First-principles data

According to r2SCAN meta-GGA, a Ga atom (bonded to 4 O; 3.97 Å from the defect) at interstitial H (charge +1; as a hydroxyl; nearest metals Zn at 2.3 Å, Ga at 2.4 Å, Zn at 2.6 Å, Zn at 2.8 Å and Ga at 3.1 Å) in a-Ga-Zn-O (cation ratio Ga:Zn = 2:1) (remark: not checked against measurements; a learned potential made the glass; without the cell's charged background, about 0.2 eV higher per unit of positive charge; with the core hole its sign may differ) has a Ga 1s XPS binding energy shift (initial-state approximation) referenced to the mean of all Ga sites in the defect-free film of 0.08 eV and a defect-induced initial-state shift in the Ga 1s binding energy of the same atom of 0.03 eV. At the rev-vdW-DF2 level, the reaction CH3C(CH2)(CH3)N* → CH3C(CH2)CH3* + N* on Si-terminated Mo3Si(110) shows a carbon-nitrogen distance in the activated complex (bond being broken) of 2.60 Å, a magnitude of the TS imaginary frequency with the slab atoms held fixed of 32 cm-1, a Q_ads^TS (Bader, net) of -1.57 e and a change in forward activation energy on including zero-point energy of -0.08 eV. At the ωB97M-V//ωB97X-D3(BJ) level, the gas-phase electron-impact dissociative ionization MoSCl + e⁻ → S⁺ + MoCl + 2e⁻ (remark: not checked against measurements) shows a thermochemical reaction threshold ΔE(0 K) of 14.63 eV. According to self-consistent HSE06 on r²SCAN+rVV10 geometries, the short-circuited MoN/wz-GaN/MoN heterostructure (N-terminated electrodes, all layers (0001)-oriented) (8-cation-layer film, MoN electrodes (NiAs structure) strained to the film's lattice, monodomain, sharp interfaces) (remark: not checked against measurements; an electrode reconstructed; carriers spilled into the film in r2SCAN+rVV10, so barriers and fields reflect a pinned band edge, not the interface; a hybrid is unreliable in the metal) has a through-thickness electric field in the film (positive along P, negative against it) of 14.4 MV/cm.